Co4Ir (space group I4/m, #87); r2SCAN; density of states within about 0.2 eV of the Fermi energy 0.864 states/eV per atom; spin polarisation of the electronic states near the Fermi level -65.44 %; maximum spin magnetic moment on a single atom 1.908 Bohr magnetons
PtFeSe (space group P-3m1, #164), on the lattice of FeNiSe; SOGGA; density of states within about 0.2 eV of the Fermi energy 0.656 states/eV per atom; spin polarisation of the electronic states near the Fermi level -6.68 %; maximum spin magnetic moment on a single atom 2.589 Bohr magnetons
Sn4Au2Pd (space group R-3m, #166); SCAN; density of states within about 0.2 eV of the Fermi energy 0.408 states/eV per atom
Y2ZnSb4 (space group P-4m2); MS0; density of states within about 0.2 eV of the Fermi energy 0.319 states/eV per atom
VRu8 (space group I4/mmm); LDA; density of states within about 0.2 eV of the Fermi energy 1.194 states/eV per atom
Ag6Ni (space group R-3m, #166); vdW-DF-C09; density of states within about 0.2 eV of the Fermi energy 0.384 states/eV per atom
Cr3Co (space group Pm-3n), on the lattice of Cr3Pd; r2SCAN; density of states within about 0.2 eV of the Fermi energy 0.830 states/eV per atom; spin polarisation of the electronic states near the Fermi level 29.90 %; maximum spin magnetic moment on a single atom 1.612 Bohr magnetons
Hf4N (space group Cmce, #64), at 5 GPa; r2SCAN; density of states within about 0.2 eV of the Fermi energy 0.485 states/eV per atom
Ga4Pt2Zn3 (space group C2/m, #12); WC; density of states within about 0.2 eV of the Fermi energy 0.298 states/eV per atom
Al2Cu4NiTi (space group Pmmm, #47), +1% biaxial strain in the (010) plane; r²SCAN+rVV10; density of states within about 0.2 eV of the Fermi energy 0.548 states/eV per atom
HfTe (space group P4/nmm, #129), +2.4% biaxial strain in the (001) plane; optPBE-vdW; density of states within about 0.2 eV of the Fermi energy 0.665 states/eV per atom; average electron speed at the Fermi level 2.905 10⁵ m/s; E_strained − E_unstrained 17.13 meV/atom; average in-plane stress (tensile positive) 4.381 GPa
GaNiMg2O6 (space group R3, #146), +0.5% biaxial strain in the (0001) plane; GAM; density of states within about 0.2 eV of the Fermi energy 0.541 states/eV per atom; spin polarisation of the electronic states near the Fermi level -86.96 %; maximum spin magnetic moment on a single atom 0.196 Bohr magnetons
Al2CoIr2FeZr2 (space group P-4m2, #115); PBEsol; density of states within about 0.2 eV of the Fermi energy 0.328 states/eV per atom; spin polarisation of the electronic states near the Fermi level -1.85 %; maximum spin magnetic moment on a single atom 0.965 Bohr magnetons
Pt2CoFe (space group Pmmm, #47); WC; density of states within about 0.2 eV of the Fermi energy 1.015 states/eV per atom; average electron speed at the Fermi level 3.082 10⁵ m/s; spin polarisation of the electronic states near the Fermi level -59.54 %; maximum spin magnetic moment on a single atom 2.871 Bohr magnetons
GaMnPd2 (space group Fm-3m, #225), at 10 GPa; PBEsol; density of states within about 0.2 eV of the Fermi energy 0.470 states/eV per atom; average electron speed at the Fermi level 6.428 10⁵ m/s; spin polarisation of the electronic states near the Fermi level -21.14 %; maximum spin magnetic moment on a single atom 3.651 Bohr magnetons
ordered NbS1.5Te0.5, ultrathin sheet, +1.6% uniaxial strain along a shortest lattice vector; LDA; density of states within about 0.2 eV of the Fermi energy 0.857 states/eV per atom; E_strained − E_unstrained 1.281 meV/atom; σ2D (uniaxial, tensile positive) 0.705 N/m
AuPd2Ta (space group R-3m, #166); PBEsol; density of states within about 0.2 eV of the Fermi energy 0.660 states/eV per atom; average electron speed at the Fermi level 5.588 10⁵ m/s; isotropic shear modulus μ (Hill approximation) 55.52 GPa; VRH Young's modulus 151.8 GPa; elastic stiffness constant C11 268.5 GPa; elastic stiffness constant C12 161.7 GPa
LuYSb (space group P4/nmm, #129), on the lattice of YScSb; HSE06; density of states within about 0.2 eV of the Fermi energy 0.514 states/eV per atom
Cu7Rh (space group P-6m2, #187), at 7.5 GPa; PBEsol; density of states within about 0.2 eV of the Fermi energy 0.391 states/eV per atom
Pt2Fe2V (space group C2/m, #12), +2% uniaxial strain along [010], other dimensions held; r2SCAN (remark: doubtful); density of states within about 0.2 eV of the Fermi energy 0.668 states/eV per atom; spin polarisation of the electronic states near the Fermi level -23.79 %; maximum spin magnetic moment on a single atom 3.040 Bohr magnetons
ZnFeMnMo (space group F-43m, #216); vdW-DF2; density of states within about 0.2 eV of the Fermi energy 1.029 states/eV per atom; average electron speed at the Fermi level 1.924 10⁵ m/s; spin polarisation of the electronic states near the Fermi level -65.18 %; maximum spin magnetic moment on a single atom 0.594 Bohr magnetons; E_MCA (positive: easy axis, negative: easy plane) 0.000 meV/atom; uniaxial magnetocrystalline anisotropy constant Ku (positive for easy axis) 0.000 MJ/m³
Ni4PdPtRu2 (space group Pmm2, #25), on the lattice of Fe2PtPdNi4; WC; density of states within about 0.2 eV of the Fermi energy 1.665 states/eV per atom
W2Zr3N5 (space group P-6m2); LDA; density of states within about 0.2 eV of the Fermi energy 0.263 states/eV per atom
Nb2WS4Se2 (space group P3m1, #156), +4.5% biaxial strain in the (0001) plane, other dimensions held; r²SCAN+D3(BJ); density of states within about 0.2 eV of the Fermi energy 0.709 states/eV per atom; E_strained − E_unstrained 56.21 meV/atom; average in-plane stress (tensile positive) 9.230 GPa